First-principles data

With HSE06, we obtain for CuAl2SeTe3 [P1] a V/N of 28.0 Å³/atom.
Calculations on tetragonal Ag1 Cd2 In1 S4 [I-42m] with PET-OMat-S (machine-learned potential) yield a softest optical mode frequency at q = 0 (negative if unstable) of 41.75 cm^-1.
With PET-OMAD-S+D3(BJ) (machine-learned potential), we obtain for trigonal Ca3 S2 Te1 [P-3m1] (remark: without LO-TO splitting) a highest-frequency Γ mode without LO–TO splitting of 297 cm^-1.
With HSE06, we obtain for orthorhombic Mg1 Se1 [Pmmn] a calculated electronic band gap of 3.58 eV. When Mg1 Se1 (zinc blende, F-43m) is measured, the band gap is 4.05 eV (300 K).
With LDA, we obtain for monoclinic Br2 Cd1 I2 Pb1 [C2/m] a softest optical mode frequency at q = 0 (negative if unstable) of 32.65 cm^-1.
With r2SCAN, we obtain for trigonal Ca2 O2 Se1 Te1 Zn2 [P3m1] a softest optical mode frequency at q = 0 (negative if unstable) of 48.55 cm^-1, a Tr(κL)/3 at 300 K of 4.279 W m-1 K-1, a κph(300 K) perpendicular to the c axis of 5.131 W m-1 K-1 and an isotopically pure lattice thermal conductivity κ_pure at 300 K, averaged over x, y and z of 4.372 W m-1 K-1.
With PBEsol, we obtain for tetragonal In1 P1 [P42/mnm] a calculated electronic band gap of 0.71 eV. Measurements on In1 P1 (zincblende, F-43m) find a band gap of 1.42 eV (0 K).
With r2SCAN, we obtain for wurtz-stannite Cu2CdSiSe4 (uniaxial [100] strain of +2%) a calculated minimum direct band gap of 0.748 eV.
With r2SCAN, we obtain for Sc8Zr2ZnHg [I4/mmm] (-1% uniaxial strain along [110]) (remark: without LO-TO splitting) a highest-frequency Γ mode without LO–TO splitting of 226 cm^-1.
With HSE06, we obtain for BaPtSn [P-6m2] a V/N of 30.0 Å³/atom.
With MS-PBEl, we obtain for LuAu2GaS4 [I-4] a V/N of 23.2 Å³/atom.
With HSE06, we obtain for pirquitasite (Ag2ZnSnS4) [I-4] a calculated minimum direct band gap of 1.692 eV.
With r2SCAN, we obtain for rhombohedral Ag2 Br6 Cd1 Sn1 [R3] a bulk modulus B0 of 36 GPa.
With r²SCAN+D3(BJ), we obtain for rhombohedral Br1 N1 Sr1 Zn1 [R-3m] (remark: doubtful) a direction-averaged hole mass mh (harmonic mean) of 4.460 m₀.
With PET-MAD-S 1.6 (machine-learned potential), we obtain for cubic Ru2 Si1 Zr1 [Fm-3m] (6 GPa) a Tr(κL)/3 at 300 K of 24.83 W m-1 K-1 and an isotopically pure lattice thermal conductivity κ_pure at 300 K, averaged over x, y and z of 28.42 W m-1 K-1.
Calculations on rhombohedral Au1 La2 Rh3 [R-3m] with r2SCAN yield a phonon resistivity ρph perpendicular to c at T = 300 K of 49.38 uOhm cm, a phonon-limited resistivity along the c axis at 300 K of 47.81 uOhm cm, a λep of 0.563 and an electron mean free path at 300 K of 3.169 nm.